formula	system	functional	remark	adsorption energy (negative if bound) [eV]
O2 on bare La2O3(0001) in its hexagonal polymorph	0.83 intact molecules per nm²	rev-vdW-DF2//r2SCAN+rVV10	not checked against measurements	-0.12